Computed values

Compound  Symmetry  Functional  DOS within ~0.4 eV of EF [states/eV per atom]
Ca3Pt4Si2  No. 12  DFT-LDA  0.487